At the PET-OMat-S (machine-learned potential) level, BaNi2GeAs (space group C2/m) (C2/m order with 56% unlike pairs) shows a formation energy of -0.56 eV per atom. At the MACE-MPA-0 (machine-learned potential) level, monoclinic InAlPAs (space group Pm) shows a formation energy of -0.38 eV per atom.